DFT results

SCAN+rVV10 gives Ga2AlB2Sb5 in #160 a volume of 24.3 A^3/atom.

MS-PBEl predicts that PtPdAgSi (platinum palladium silver silicide) in #99 has a volume of 14.8 A^3/atom.

DFT (LDA) gives Ba2CaTaO6 (barium calcium tantalum oxide) in #12 (remark: doubtful: it includes the strain energy of another functional's geometry) an E_form of -3.15 eV/atom.

DFT-PBEsol predicts that wurtzite MgO has a highest zone-center phonon frequency of the computed cell of 556.6 cm-1.

DFT (r2SCAN) predicts that BaRh2Si (barium rhodium silicide) in #166 has an e-ph resistivity at 300 K (I ∥ ab) of 20.00 μΩ cm, a ρc (phonon-limited, 300 K) of 46.31 μΩ cm, a λep of 0.282 and an average distance an electron travels between collisions at 300 K of 8.422 nm.

DFT (LDA) predicts that Pd2CuSn intermetallic in #123 has a D(E) averaged from about 0.2 eV below to about 0.2 eV above EF of 0.359 states/eV per atom and an average band velocity magnitude at EF of 7.286 10⁵ m/s.

DFT (r2SCAN) gives Ga2Al3As4P in #160 a conduction-band effective mass of 0.35 m_e.

DFT-PBEsol predicts that Ga2B5N6P in #160 has a D(E) averaged from about 0.4 eV below to about 0.4 eV above EF of 0.049 states/eV per atom, a modulus of rigidity (Hill average) of 152.2 GPa, a Young's modulus (Voigt–Reuss–Hill average) of 379.6 GPa, an elastic stiffness constant C11 of 427.0 GPa, an elastic stiffness constant C12 of 145.9 GPa and an elastic stiffness constant C13 of 116.5 GPa.